Computed values

bare Ge(001)-2×1, band of the umbrella of SiH3 bonded to Si (one mode per cell) at the reacting site after the step Si2H6(g) → Si2H5* + H* (at neighbouring atoms of two dimers in one row (bare Ge and bare Ge)), 2.6 nm² supercell
functional: rev-vdW-DF2
remark: not checked against measurements; the product may have lower forms
I_IR per cell (E ⊥ surface): 1.7 km/mol

Ru(0001) with no preadsorbed species, band of the antisymmetric B-Cl stretch of Cl bonded to B and Ru (mixed with the Ru-B stretch of B bonded to two Cl and three Ru; one mode per cell) at the reacting site after the step BCl3 → BCl2* + Cl*, 1.0 nm² supercell
functional: rev-vdW-DF2
remark: not checked against measurements; the product may have lower forms
I_IR per cell (E ⊥ surface): 0.0 km/mol

otherwise H-covered Si(001)-2×1, band of the Ge-B stretch of BH2 bonded to Ge and Si (mixed with the Si-B stretch of BH2 bonded to Ge and Si; motion of the slab's own bonds; one mode per cell) at the reacting site after the step B2H6(g) → BH3* + BH3(g) (at the two atoms of one dimer (bare Si and bare Ge)), 2.4 nm² cell
functional: r2SCAN+rVV10
remark: not checked against measurements; this method's intensities are noisy on Si and Ge, and weak ones by twofold or more; the product may have lower forms
I_IR per cell (E ⊥ surface): 0.3 km/mol

α-cristobalite SiO2(101) with 4.9 single silanols per nm², band of the bend of OH bonded to Si (the lower in wavenumber of 2 such; one mode per cell) at the reacting site after the step O-H* + SiH3(NiPr2) → O-SiH3* + HNiPr2, 1.6 nm² cell
functional: r2SCAN+rVV10
remark: not checked against measurements; the product may have lower forms; less sure, as it couples to atoms that were held
I_IR per cell (E ⊥ surface): 25 km/mol

hydroxylated (0001) surface of α-Al2O3 at a bridging OH coverage of 15.3 nm⁻², band of the rock of CH3 bonded to C (the higher in wavenumber of 2 such; 3 modes per cell) at the reacting site after the step O-H* + Hf(MeCp)2Me(OMe) → O-Hf(MeCp)2(OMe)* + CH4, 1.4 nm² supercell
functional: r2SCAN+rVV10
remark: not checked against measurements; the product may have lower forms
I_IR per cell (E ⊥ surface): 18 km/mol

hydroxylated bixbyite Y2O3(111), with 3.1 bridging OH per nm², band of the bend of OH bonded to three Y (the lower in wavenumber of 2 such; 6 modes per cell), 1.9 nm² cell
functional: r2SCAN+rVV10
remark: not checked against measurements
I_IR per cell (E ⊥ surface): 14 km/mol

AlN(10-10), with one OH on each top Al and one H on each top N, band of the N-H stretch of weakly hydrogen-bonded NH bonded to three Al (6 modes per cell), 0.9 nm² cell
functional: rev-vdW-DF2
remark: not checked against measurements
I_IR per cell (E ⊥ surface): 100 km/mol

GaN(0001), with H on three in four of the top Ga atoms, band of the Ga-H stretch of GaH bonded to three N (9 modes per cell), 1.0 nm² cell
functional: DFT (PBEsol)
remark: not checked against measurements; the slab has an unscreened polarization field; rough, from few k-points
infrared intensity per cell, sum of the two in-plane polarizations: 3.4 km/mol

β-Si3N4(0001) with 6.0 NH2 and 6.0 NH per nm², band of the symmetric N-H stretch of weakly hydrogen-bonded NH2 bonded to Si (2 modes per cell) at the reacting site after the step N-H* + Hf(MeCp)2Me(OMe) → N-Hf(MeCp)2(OMe)* + CH4, 1.5 nm² cell
functional: rev-vdW-DF2
remark: not checked against measurements; the product may have lower forms
I_IR per cell (E ⊥ surface): 12 km/mol

H-passivated Si0.5Ge0.5(100)-2×1 surface with one H atom per dimer atom, band of the Si-H stretch of SiH bonded to three Ge (one mode per cell) at the reacting site before the step Si-H* + SiMe3(NMe2) → Si-SiMe3* + HNMe2, 1.2 nm² supercell
functional: r2SCAN+rVV10
remark: not checked against measurements; this method's intensities are noisy on Si and Ge, and weak ones by twofold or more; one random arrangement of the alloy
I_IR per cell (E ⊥ surface): 20 km/mol

fluorinated hexagonal La2O3(0001), with 15.0 F per nm², band of the La-F stretch of F bonded to three La (one mode per cell), 1.2 nm² cell
functional: r2SCAN+rVV10
remark: not checked against measurements; one of several forms of this termination; less sure, as it couples to atoms that were held
I_IR per cell (E ⊥ surface): 33 km/mol

clean Si0.75Ge0.25(001)-2×1, band of the Si-H stretch of SiH2 bonded to two Si (2 modes per cell) at the reacting site after the step Si2H6(g) → Si2H5* + H* (at the two atoms of one dimer (bare Si and bare Si)), 2.4 nm² supercell
functional: rev-vdW-DF2
remark: not checked against measurements; the product may have lower forms
I_IR per cell (E ⊥ surface): 12 km/mol

Cu(111) with no preadsorbed species, band of the wag of CH2 bonded to C and S (mixed with the rock of CH3 bonded to C; one mode per cell) at the reacting site after the step EtSH → SEt* + H* (EtSH dissociates at a bond to H), 0.9 nm² supercell
functional: r2SCAN+rVV10
remark: not checked against measurements; the product may have lower forms
I_IR per cell (E ⊥ surface): 10 km/mol

hydroxylated monoclinic HfO2(-111) with terminal and bridging OH densities of 2.3 and 2.3 nm⁻² respectively, band of the rock of CH3 bonded to Si (mixed with the antisymmetric Si-C stretch of CH3 bonded to Si; the 2nd highest in wavenumber of 3 such; 2 modes per cell) at the reacting site after the step O-H* + SiMe3(NMe2) → O-SiMe3* + HNMe2, 1.3 nm² supercell
functional: rev-vdW-DF2
remark: not checked against measurements; the product may have lower forms
I_IR per cell (E ⊥ surface): 0.2 km/mol